{"compound": "monoclinic KLiCo2Cl6", "space_group": "C2/c", "method": "r²SCAN+U+rVV10", "cell volume per atom [Å³/atom]": 24.1}
{"compound": "monoclinic Pt8Cu2Au", "space_group": "C2/m", "method": "r2SCAN", "cell volume per atom [Å³/atom]": 14.9}
{"compound": "rhombohedral Li2AgSbBr6", "space_group": "R3", "method": "r²SCAN+rVV10", "cell volume per atom [Å³/atom]": 26.3}
{"compound": "tetragonal Ga6Sn", "space_group": "P4/nbm", "method": "r2SCAN", "cell volume per atom [Å³/atom]": 19.7}
{"compound": "trigonal Zn4GaAl7", "space_group": "P-3m1", "method": "r2SCAN", "cell volume per atom [Å³/atom]": 15.6}
{"compound": "orthorhombic CsHfON", "space_group": "Pca21", "method": "r2SCAN", "cell volume per atom [Å³/atom]": 21.6}
{"compound": "cubic Gd3Ni6Ga2", "space_group": "Im-3m", "method": "r2SCAN", "cell volume per atom [Å³/atom]": 15.9}
{"compound": "orthorhombic TiMoB", "space_group": "Cmcm", "method": "r2SCAN", "cell volume per atom [Å³/atom]": 12.2}